Calculated properties

α-cristobalite SiO2(101) with 4.9 single silanols per nm², C atom (in C12H14Y; bonded to 3 C and Y; one of 2 alike) of the adsorbed product of the step O-H* + Y(MeCp)3 → O-Y(MeCp)2* + MeCpH, coverage 0.61 per nm²
functional: r2SCAN ΔSCF on r2SCAN+rVV10 geometries
remark: its lab check passed, but had no case like this; the product may have lower forms
EB(C 1s) (adsorbate-free surface E_vac = 0, calibrated to one experimental line): 289.46 eV

monoclinic HfO2 (-111) surface after fluorination (18.3 × 10¹⁴ F atoms/cm²), C atom (bonded to 2 H, C and Zn; C-C 1.53 Å, C-Zn 1.92 Å) of intact adsorbed ZnEt2, adsorbed at a surface density of 0.76 × 10¹⁴ per cm²
functional: HSE06 ΔSCF on r2SCAN+rVV10 geometries
remark: its lab check passed, but had no case like this; the surface is metastable, as it has a lower form; a bond of the surface opens
EB(C 1s) (adsorbate-free surface E_vac = 0, calibrated to one experimental line): 289.05 eV